DFT results

r²SCAN predicts that the (100) surface of Zn3AlPS3 [Amm2] has a surface energy of 0.79 J m-2.
r²SCAN gives the HfTi2Nb4(10-17) surface [R-3m, no. 166] a surface energy of 1.99 J m-2.
r²SCAN gives the (410) surface of Rb4K4Pt [I4/m] a surface energy of 0.11 J m-2.
r²SCAN gives the Cs2PaUO6(210) surface [Fm-3m, no. 225] a surface energy of 0.86 J m-2.
r²SCAN gives the CoNiPt(10-11) surface [P3_112, no. 151] a surface energy of 2.23 J m-2.
r²SCAN predicts that the ordered GaSb0.5As0.5(120) surface [Pmn2_1, no. 31] has a surface energy of 0.48 J m-2.
LDA gives the ErMgHg2(331) surface [Fm-3m, no. 225] a surface energy of 1.21 J m-2.
r²SCAN gives the (10-14) surface of Y2CSe [R-3m] a surface energy of 0.79 J m-2.
r2SCAN+rVV10 predicts that the Ag2In2TeSe3(20-1) surface [C2, no. 5] has a surface energy of 0.43 J m-2.
r2SCAN+rVV10 gives the InPb2Bi(112) surface [P4/mmm, no. 123] a surface energy of 0.48 J m-2.
r²SCAN predicts that the (150) surface of metaboric acid (HBO2) [Cc, no. 9] has a surface energy of 0.37 J m-2.
GGA-PBEsol predicts that the (10-10) surface of KMgPO4 [P63] (remark: perhaps lowered by a distortion) has a surface energy of 0.70 J m-2.
r²SCAN predicts that the RbBiF4(110) surface [Ama2, no. 40] (remark: perhaps lowered by a distortion) has a surface energy of 0.32 J m-2.
r²SCAN predicts that the Sc2SiBSe(10-13) surface [P6_3/mmc, no. 194] has a surface energy of 1.18 J m-2.
r²SCAN gives the (312) surface of PdPt4S5 [P42/m] a surface energy of 1.07 J m-2.
r²SCAN gives the (110) surface of magnesium silicon arsenide (MgSiAs2) [C222, no. 21] a surface energy of 0.79 J m-2.